We ran r²SCAN on LiCu2O2 (Pnma) and found that its mass density is 5.51 g/cm3, its formation energy with respect to competing phases is -19 meV per atom and its cohesive energy of the solid is 4.11 eV/atom.